C7H7NO3S [P-1], at 6 GPa by PET-MAD-S 1.6+D3(BJ) (machine-learned potential) => lowest ω_opt(Γ) (< 0 if imaginary) 87.44 cm^-1
BaSe2Te [P-421m] by MACE-MPA-0 (machine-learned potential) => lowest ω_opt(Γ) (< 0 if imaginary) 28.66 cm^-1
Fe2PtB2 (iron platinum boride) [P4/mbm] by r2SCAN (remark: doubtful) => lowest ω_opt(Γ) (< 0 if imaginary) 80.91 cm^-1
Cr7Si [Pm-3] by LDA => lowest ω_opt(Γ) (< 0 if imaginary) 174.6 cm^-1
Hf3S (hafnium sulfide) [P6322] by PBEsol => lowest ω_opt(Γ) (< 0 if imaginary) 48.72 cm^-1
BaRhO6I [P312] by MACE-MPA-0 (machine-learned potential) => lowest ω_opt(Γ) (< 0 if imaginary) 86.41 cm^-1
Mn5Ni intermetallic [P-62m] by MEAM (force field) => lowest ω_opt(Γ) (< 0 if imaginary) 127.9 cm^-1
AgCu2Al4 intermetallic [R-3m] by PBEsol => lowest ω_opt(Γ) (< 0 if imaginary) 93.10 cm^-1
YWF6 [Fm-3m] by PET-MAD-S 1.6 (machine-learned potential) => lowest ω_opt(Γ) (< 0 if imaginary) 83.28 cm^-1
ScInAl2N4 (scandium indium aluminum nitride) [P3m1] by PBEsol => lowest ω_opt(Γ) (< 0 if imaginary) 84.06 cm^-1, mean clamped-ion dielectric constant 5.942, polarization-averaged long-wavelength refractive index 2.438
RuAgCo intermetallic [P3m1] by PET-OMat-S (machine-learned potential) => lowest ω_opt(Γ) (< 0 if imaginary) 48.65 cm^-1
AmOBr, 2D sheet by PBEsol => lowest ω_opt(Γ) (< 0 if imaginary) 64.49 cm^-1
NaLiNb2S4 (sodium lithium niobium sulfide) [P-3m1] by PBEsol => lowest ω_opt(Γ) (< 0 if imaginary) 57.16 cm^-1, mean clamped-ion dielectric constant 11.44, polarization-averaged long-wavelength refractive index 3.383
CrRhPd6 intermetallic [P4/mmm] by PET-OMat-S (machine-learned potential) (remark: not the ground state) => lowest ω_opt(Γ) (< 0 if imaginary) 74.40 cm^-1
MgZn2O3 [P3m1], +2.4% uniaxial strain along [11-20] by r2SCAN => lowest ω_opt(Γ) (< 0 if imaginary) 57.31 cm^-1, mean clamped-ion dielectric constant 3.730, polarization-averaged long-wavelength refractive index 1.931
MnIr2Ga4 intermetallic [R-3m] by MACE-MPA-0 (machine-learned potential) => lowest ω_opt(Γ) (< 0 if imaginary) 50.04 cm^-1